Computed values

When a neutral vacancy on the Sb sublattice (V_Sb) (4-fold site) in monoclinic Pt2BaSb2 (C2/m, no. 12) (40-atom host supercell, chemical potentials taken from the elemental phases) is calculated with DFT-r2SCAN (remark: doubtful), the formation energy E_f is 1.19 eV.
We ran DFT-PBEsol on rhombohedral lead hafnate (R-3c, no. 167) and found that its median optical excitation energy is 6.067 eV.
When a neutral vacancy on the Ni sublattice (V_Ni) in tetragonal HfNi2Ge2 (I4/mmm, no. 139) (25-atom host supercell, chemical potentials taken from the elemental phases) is calculated with DFT-PBEsol, the formation energy E_f is 0.35 eV.
We ran r²SCAN+SOC on the (110) facet of tetragonal In4AgMg5 (P4/mmm, no. 123) (film 4.6 angstroms in thickness) (remark: doubtful) and found that its WF is 3.89 eV.